First-principles data

vdW-DF-cx gives orthorhombic InPd4BiSb2 (Imm2) (remark: doubtful: it includes the strain energy of another functional's geometry) a mixing energy relative to InPd4Sb3 and InPd4Bi3 in the Imm2 structure of 4.208 meV per atom.